Simulation summary

| Formula | Space group | Method | Result |
|---|---|---|---|
| Ag2CeS3 | Cmmm, #65 | r2SCAN | electrons per atom (filled shells, Ag 4d) 9.8; band centre from the valence band top (filled shells, Ag 4d) -3.93 eV; electrons per atom (filled shells, Ce 5d) 2.1; electrons per atom (filled shells, Ce 4f) 1.1; band centre from the valence band top (filled shells, Ce 4f) -1.64 eV; electrons per atom (filled shells, S 3p) 4.7 |
| C13H20O6S | P-1, #2 | r²SCAN+rVV10 | electrons per atom (filled shells, S 3p) 1.7; band centre from the valence band top (filled shells, S 3p) -6.50 eV |
| Ga2Gd | P6/mmm, #191 | r2SCAN | electrons per atom (filled shells, Ga 4p) 2.3; band centre from the Fermi level (filled shells, Ga 4p) -2.72 eV |
| Ti9In3C2 | P-3m1 | r2SCAN | electrons per atom (filled shells, C 2p) 3.4; band centre from the Fermi level (filled shells, C 2p) -3.72 eV |
| IrTaTi2 | P4_2/mmc, #131 | r2SCAN | electrons per atom (filled shells, Ti 3d) 2.9; band centre from the Fermi level (filled shells, Ti 3d) -1.51 eV; electrons per atom (filled shells, Ta 5d) 4.1; band centre from the Fermi level (filled shells, Ta 5d) -2.22 eV; electrons per atom (filled shells, Ir 5d) 7.9; band centre from the Fermi level (filled shells, Ir 5d) -3.28 eV |
| Fr3PaSe8 | I-42m | r²SCAN+rVV10 | electrons per atom (filled shells, Pa 6d) 2.8; electrons per atom (filled shells, Pa 5f) 1.7; band centre from the valence band top (filled shells, Pa 5f) -1.33 eV; electrons per atom (filled shells, Se 4p) 4.4; band centre from the valence band top (filled shells, Se 4p) -2.34 eV |
| NiPdY2 | P2_1/m, #11 | r2SCAN | electrons per atom (filled shells, Y 4d) 2.0; band centre from the Fermi level (filled shells, Y 4d) -2.06 eV; electrons per atom (filled shells, Ni 3d) 8.9; band centre from the Fermi level (filled shells, Ni 3d) -1.58 eV; electrons per atom (filled shells, Pd 4d) 9.3; band centre from the Fermi level (filled shells, Pd 4d) -3.63 eV |
| CuZn | C2/m, #12 | r2SCAN | electrons per atom (filled shells, Cu 3d) 9.8; band centre from the Fermi level (filled shells, Cu 3d) -3.34 eV; electrons per atom (filled shells, Zn 3d) 10; band centre from the Fermi level (filled shells, Zn 3d) -7.80 eV |
| LaNiPtZn | R3m | r2SCAN | electrons per atom (filled shells, La 5d) 2.3; band centre from the Fermi level (filled shells, La 5d) -2.60 eV; electrons per atom (filled shells, La 4f) 0.2; band centre from the Fermi level (filled shells, La 4f) -2.06 eV; electrons per atom (filled shells, Ni 3d) 9.0; band centre from the Fermi level (filled shells, Ni 3d) -1.46 eV |
| BaSrAgGe3 | Fmmm | r2SCAN | electrons per atom (filled shells, Ge 4p) 3.4; band centre from the Fermi level (filled shells, Ge 4p) -2.60 eV |
| La3RhAl | C2/m | r2SCAN | electrons per atom (filled shells, Al 3p) 2.1; band centre from the Fermi level (filled shells, Al 3p) -1.62 eV |
| Co2PdSn4 | R-3m, #166 | r2SCAN | electrons per atom (filled shells, Co 3d) 8.1; band centre from the Fermi level (filled shells, Co 3d) -1.31 eV; electrons per atom (filled shells, Pd 4d) 9.3; band centre from the Fermi level (filled shells, Pd 4d) -3.37 eV; electrons per atom (filled shells, Sn 5s) 1.4; band centre from the Fermi level (filled shells, Sn 5s) -7.42 eV |